Q: What does ωB97M-V//r2SCAN+rVV10 give for the reaction O-H* + Hf(OtBu)4 → O-Hf(OtBu)3* + tBuOH (Hf(OtBu)4 = tetrakis(tert-butoxo)hafnium) on amorphous HfO2 surface bearing 6.7 OH groups per nm² (2.39 nm² of surface per supercell) (remark: not checked against measurements; includes a surface proton's move; one patch of a glass that a learned potential made)?
A: The reaction energy (from the separated reactants to the adsorbed products) is -2.31 eV, the reaction energy (from the separated reactants to the separated products) is -1.38 eV and the desorption energy of the gaseous product is 0.93 eV.